DFT results

compound  symmetry  functional  remark  formation energy [eV/atom]
WTiCSi  R3m  DFT-LDA  doubtful: it includes the strain energy of another functional's geometry  -0.4
B4NPSb2  R3m  LAK  doubtful: it includes the strain energy of another functional's geometry  0.5